Compound, Symmetry, System, experiment, Theory, Remark, Result
SiBr3N(CH3)2 adsorbed on Si-terminated C54-TiSi2(111), -, -, -, optB88-vdW//rev-vdW-DF2, the same calculation in rev-vdW-DF2 missed its lab check on binding energies, "harmonic-oscillator adsorption free energy at 10 Pa, 200 °C 0.58 eV; harmonic-oscillator adsorption free energy at 10 Pa, 300 °C 0.86 eV; harmonic-oscillator adsorption free energy at 10 Pa, 400 °C 1.15 eV"
"SiMe3Cl adsorbed on bare NiSi(010), in the setting Pnma, whose b is the shortest axis", -, "coverage 0.89 per nm², reacted: split into SiC3H9 (on Si) and Cl (on Si), 1 Si-Cl bond opened", -, vdW-DF2, "not checked against measurements; the thin slab distorts; the surface is metastable, as it has a lower form; other products may be lower", reactive adsorption energy E_ads vs. gas-phase adsorbate (more negative = stronger binding) -1.01 eV
polar orthorhombic (Pca21) HfO2 with uncompensated vacancies on 1.56% of the O sites, -, "(111) film at +2% biaxial strain, Hf32O63 cell", -, PBEsol, not checked against measurements, a-axis lattice constant 5.272 angstrom; b-axis lattice constant 5.059 angstrom; lattice parameter c 5.066 angstrom
amorphous InGaZnO4 of low density (4.75 g/cm³), -, "O atom (of a hydroxyl; neighbours Ga at 1.90 Å (which has 4 O), Zn at 2.07 Å (5 O), In at 2.52 Å (5 O); H at 0.972 Å; 0.97 Å from the defect) at interstitial H (charge -1; as a hydroxyl; nearest metals Ga at 2.5 Å, Zn at 2.5 Å, Ga at 2.9 Å, Zn at 2.9 Å and Zn at 3.2 Å)", -, LAK ΔSCF on r²SCAN geometries, "a learned potential made the glass; metals trap two of the electrons, and in HSE06 such forms are almost never as stable as charge +1; includes a lasting rearrangement of the glass; without the cell's charged background, about 0.2 eV higher per unit of positive charge", XPS chemical shift ΔE_b of the O 1s level relative to its mean in the defect-free film 1.58 eV
"SiMe2Cl2 adsorbed on bare CoSi2(111), ending in a Si-Co-Si trilayer", -, "not dissociated, surface concentration 0.91E14 cm-2", -, r²SCAN+rVV10, "not checked against measurements; at best metastable, as a reacted form is lower in r2SCAN+rVV10", "adsorption energy, defined as E(adsorbate/surface) − E(surface) − E(free adsorbate) -0.42 eV"
gold, Fm-3m, "unsupported nanowire of diameter 1.56 nm with its axis along [100], made, 45 atoms/cell, 300 K, I ∥ wire axis", -, PBEsol on rescaled r²SCAN geometries, not checked against measurements, "Sharvin conductance 17.3 G₀; Sharvin conductance per unit cross section G_Sh/A 0.714 ×10¹⁵ S/m²; area-normalized ballistic conductance relative to bulk 0.808; relative conductivity σ/σ_bulk (constant-τ approximation, same τ for both) 0.678"
dried a-SiO2 slab with a free OH coverage of 1.4 nm⁻² and strained Si exposed at the surface, -, "O atom (bonded to C, and to Si of the surface) of intact adsorbed tBuCOOH, surface concentration Γ = 0.69 nm⁻²", -, PBEsol ΔSCF on r²SCAN+rVV10 geometries, "not checked against measurements; one small patch, and a learned potential made the glass; the surface is metastable, as it has a lower form; at best metastable, as a reacted form is lower", core-level O 1s binding-energy shift (relative to O bonded to C in gaseous tBuCOOH) 1.81 eV
wurtzite AlN, P63mc, Fe on Al's site, "AlN (P63mc): defect level above the valence band = 3 eV (polycrystal, for Fe, acceptor, (-/0) transition, photoluminescence excitation spectroscopy)", DD-RSH-CAM, less sure for a partly filled d or f shell; this method missed its lab check, (1+/0) charge transition level above the VBM 0.58 eV; (1+/0) charge transition level below the CBM 5.81 eV; (0/1-) charge transition level above the VBM 4.20 eV; (0/1-) charge transition level below the CBM 2.20 eV
the gas-phase dissociative ionization e⁻ + SbH2(tBu) → SbH(tBu)⁺ (rearranged) + H + 2 e⁻, -, -, -, B2GP-PLYP-D3(BJ)//ωB97X-D3(BJ), not checked against measurements, thermodynamic threshold energy at 0 K 10.26 eV
gas-phase dissociation ZnH(NHtBu)⁺ → Zn(NHtBu)⁺ + H, -, -, -, ωB97M-V//ωB97X-D3(BJ), not checked against measurements, dissociation energy at 0 K 3.08 eV
adsorbate-free Mo (110) facet, -, "surface Mo atom (bonded to 10 Mo, and to C and O of the adsorbate; 0.1 Å above the adsorbate-free surface's top heavy atom; one of 6 alike) beside the adsorbed product of the step W(CO)5* → W(CO)4* + CO* (earlier: W(CO)6 dissociates at its bond to CO), surface concentration Γ = 0.89 nm⁻²", -, r²SCAN+rVV10, the product may have lower forms, min. Mo-Mo bond distance 2.57 angstrom; length of the longest molybdenum–molybdenum bond 3.24 angstrom; Mo–C bond length to the adsorbate 2.34 angstrom; Mo–O bond length to the adsorbate 2.40 angstrom
a-InGaZnO (In:Ga:Zn = 4:1:1), -, "O atom (bonded to 3 In and 1 Zn; 3.77 Å from the defect) at interstitial H (charge -1; as a hydroxyl; nearest metals In at 2.6 Å, In at 2.6 Å, Zn at 2.7 Å, In at 2.8 Å and In at 2.8 Å)", -, HSE06 on r²SCAN geometries, "such values missed their lab check; a learned potential made the glass; metals trap two of the electrons, and in HSE06 such forms are almost never as stable as charge +1", ¹⁷O C_Q 2.86 MHz
C, Fd-3m, "Si on C's site, in its lowest form at each charge", -, HSE06, -, "defect relaxation volume for q = 0 8.8 Å3; strain derivative of the formation energy in charge state 0 under tensile biaxial strain in the (001) plane -457 meV/%; formation energy change per unit tensile strain under [110] uniaxial stress, defect charge 0 -226 meV/%"
B1 MgO with 1 substitutional Be on the Mg sublattice per 16-formula-unit supercell, -, "(001) film at +2% biaxial strain, space group Cm, pseudocubic axes a ≤ b, single domain at 0 K and fixed strain", -, r²SCAN+rVV10 with PBEsol's Born charges and ε∞, "not checked against measurements; r2SCAN+rVV10 missed a lab check of how strain shifts anatase's soft mode; r2SCAN+rVV10 misses the rise in permittivity seen in real (Be,Mg)O films", "induced polarization along the film normal at E = 1 MV/cm (softer bias polarity) 0.67 μC/cm2; stored energy density U (E = 1 MV/cm, out of plane, softer polarity) 0.34 J/cm³"
amorphous Ta3N5 with one added Al atom, -, "charge state +3, E_F at midgap, averaged over the lowest-energy site of each cell", -, HSE06 on r²SCAN geometries, not checked against measurements; a learned potential made the glass, formation energy with μ_Al set to the energy of an isolated Al atom -7.57 eV
bare Ru(0001), -, "reaction Ru(chd)(CO)3 → C9H7O3Ru* + H* (by C-H scission; Ru(chd)(CO)3 = tricarbonyl(1,3-cyclohexadiene)ruthenium), 1.01 nm² cell, gas at 10 Pa", -, transition-state theory on r²SCAN+rVV10, this method missed its lab check on sticking probabilities; a lower path may exist; assumes that the H is carried off; with estimated vibrations, "log10 of the net rate per site in s⁻¹ at 150 °C, for this reaction in the absence of competing ones -1.2; log10 of the net rate per site in s⁻¹ at 250 °C, for this reaction in the absence of competing ones 1.5; log10 of the net rate per site in s⁻¹ at 350 °C, for this reaction in the absence of competing ones 3.3; log10 of the net rate per site in s⁻¹ at 450 °C, for this reaction in the absence of competing ones 4.0"
gaseous Co(CO)2(NO)(NH3), -, name: amminedicarbonyl(nitrosyl)cobalt, -, B2GP-PLYP-D3(BJ)//ωB97X-D3(BJ), not checked against measurements, AIE 6.69 eV
gas-phase ligand exchange Ru(C2H5)Cp(CO)2 + SiH2Cl2 → RuCpCl(CO)2 + SiH2ClCH2CH3, -, -, -, PBE0-D3(BJ)//ωB97X-D3(BJ), not checked against measurements, enthalpy change of the reaction at 298 K -5.0 kJ mol⁻¹
SrPdAs, P6_3/mmc, r2SCAN-optimized geometry, -, r²SCAN + spin-orbit coupling, -, average Fermi velocity 7.29 ×10⁵ m/s
gaseous NHCl2, -, name: dichloroamine, -, ωB97X-D3(BJ), -, zero-point energy correction 0.474 eV
amorphous In-Ga-O with In:Ga = 3:1, -, "O atom (bonded to 1 In and 2 Ga; to 2 In and 2 Ga without the defect; 2.57 Å from the defect) at an O vacancy holding one H (charge +1; as H on metal; the missing O was bonded to 1 In and 2 Ga; nearest metals Ga at 1.7 Å, In at 2.2 Å, Ga at 2.4 Å, Ga at 2.7 Å and Ga at 3.5 Å)", -, HSE06 on r²SCAN geometries, such values missed their lab check; a learned potential made the glass, ¹⁷O C_Q 5.51 MHz
an isolated pair of neutral N and V atoms, -, "lowest electronic state found, relative to the separate atoms", -, scalar-relativistic PBE0, not checked against measurements, V(r = 0.35 Å) 980.9 eV; V(r = 0.4 Å) 709.5 eV; V(r = 0.45 Å) 524.1 eV; V(r = 0.5 Å) 386.5 eV; V(r = 0.6 Å) 207.5 eV; V(r = 0.7 Å) 110.0 eV
Al/Sc-terminated Al3Sc(111) with adsorbed CH3CHCHC(CH3)O, -, -, -, optB88-vdW//rev-vdW-DF2, the same calculation in rev-vdW-DF2 missed its lab check, "energy of adsorption (negative = exothermic) -2.30 eV; reaction energy to form it from the gases CH4, H2O and H2 3.01 eV"
clean (100) surface of TiN, -, "reaction MoCl5 → MoCl4* + Cl* at a full inhibitor layer of thiophene (bound by thiophene → C4H3S* + ½ H2; 3.9 per nm²), less one molecule per cell,, supercell area of 1.78 nm²", -, r²SCAN+rVV10, -, Bader charge on the reacting Ti atom in the transition state 1.95 e; Bader charge on the reacting Mo atom in the transition state 1.68 e; Bader charge on the reacting Cl atom in the transition state -0.66 e
isolated neutral Si–Sb atom pair, -, "lowest-lying state found, measured from the free-atom dissociation limit", -, scalar-relativistic LDA, not checked against measurements, V(r = 2.2 Å) -3.808 eV
gas-phase reaction PtCl2(CO)2⁻ → PtCl(CO)2⁻ + Cl, -, -, -, ωB97M-V//ωB97X-D3(BJ), not checked against measurements, dissociation energy at 0 K 2.12 eV
gas-phase reaction of Co(CO)3 with SiH2Cl2 giving the oxidative-addition product Co(SiH2Cl)Cl(CO)3, -, -, -, ωB97M-V//ωB97X-D3(BJ), this method missed its lab check on activation energies, activation enthalpy at 298 K relative to the separated reactants on the doublet surface 4.0 kJ mol⁻¹
amorphous In-Zn-O with In:Zn = 1:1, -, "O atom (bonded to 3 In and 1 Zn; 2.50 Å from the defect) at an O vacancy (charge +2; the missing O was bonded to 3 In; nearest metals In at 1.9 Å, In at 2.1 Å, In at 2.6 Å, Zn at 2.9 Å and Zn at 3.3 Å)", -, r2SCAN, "such values missed their lab check; a learned potential made the glass; the sign means little, as η is near 1", ¹⁷O C_Q 3.07 MHz; EFG asymmetry parameter η 0.98
GaCl3 on hydroxylated wurtzite ZnO(0001) (5.6 bridging OH/nm²), -, "not dissociated, surface concentration 0.92E14 cm-2", -, ωB97M-V//r²SCAN+rVV10, "not checked against measurements; partly dissociated, with a bond stretched by over 18%; the slab has an unscreened polarization field; counts from the monomer, though the vapour can be largely dimers; at best metastable, as a reacted form is lower in r2SCAN+rVV10; a bond of the surface opens", "adsorption energy, defined as E(adsorbate/surface) − E(surface) − E(free adsorbate) -3.16 eV"
gaseous MoBr(CO)2⁺, -, "triplet, cation of: bromodicarbonylmolybdenum", -, r²SCAN-D4//ωB97X-D3(BJ), "the singlet is spin-contaminated, so the true gap is probably about twice this; a ground state's spin is unsure", ΔE(triplet → singlet) excluding zero-point energy 0.25 eV
gas-phase reaction GaF3(OH2) → GaF3 + H2O, -, -, -, ωB97M-V//PBE0-D3(BJ), this method missed its lab check, enthalpy of bond dissociation at 298 K 101.5 kJ mol⁻¹; Gibbs free energy of reaction at 298 K and 1 bar 65 kJ mol⁻¹; Gibbs free energy of reaction at 500 K and 1 bar 39 kJ mol⁻¹; Gibbs free energy of reaction at 700 K and 1 bar 15 kJ mol⁻¹
a-InGaZnO (In:Ga:Zn = 3:1:1), -, "In atom (with a share of the trapped electrons; neighbours O at 2.15, 2.15 and 2.38 Å; nearest metal In at 3.22 Å; 2.46 Å from the defect) at an O vacancy holding one H (charge -1; as H on metal; the missing O was bonded to 2 In and 1 Ga; nearest metals Ga at 1.9 Å, In at 2.2 Å, In at 2.5 Å, In at 3.5 Å and In at 3.7 Å)", -, LAK on r²SCAN geometries, "such values missed their lab check, which had only other elements; a learned potential made the glass; it may ionize in a larger cell; metals trap two of the electrons, and in HSE06 such forms are almost never as stable as charge +1; the sign means little, as η is near 1", indium-115 quadrupolar coupling C_Q -291 MHz; EFG asymmetry parameter η 0.94